Calculated properties

Formula & Space group & System & Method & Result \\
\hline
Al1 Ni2 W1 & Fm$\bar{3}$m, #225 & - & PBE & mean atomic volume 13 Å³ per atom \\
Al1 In2 N3 & P$\bar{6}$m2, #187 & - & PBE+D3(BJ) & ρ$_{calc}$ 4.566 g/cm3; average distance from each atom to its closest neighbor 1.995 Å; unit-cell edge length a 3.449 Å; lattice parameter c 21.09 Å; mean bond length between the In site and its 3 nearest neighbours 1.997 Å \\
wurtzite SiC & - & wurtzite input cell & PET-OMat-S (machine-learned potential) & ΔE relative to P3m1 -535.0 meV atom⁻¹ \\
Hf1 O8 Ti2 V1 & Imm2, #44 & - & r2SCAN & maximum local spin moment 0.990 μ_B \\